DFT results

r²SCAN run on Y2ScAu in Imm2 finished: reflectance at 450 nm = 50 %, reflectance at 550 nm = 51 %, reflectance at 633 nm = 48 %, reflectance at 650 nm = 51 %